DFT results

Calculations on LiVCl4 in P-1 with r2SCAN+U+rVV10 yield a main component V_zz of the EFG tensor at Li of 0.072 ×10²¹ V/m², a η_Q(Li) of 0.42, an unsigned quadrupole coupling constant (QCC) of Li of 0.070 MHz, a highest Li NQR frequency of 0.036 MHz, a main component V_zz of the EFG tensor at V of -6.63 ×10²¹ V/m² and a η_Q(V) of 0.93.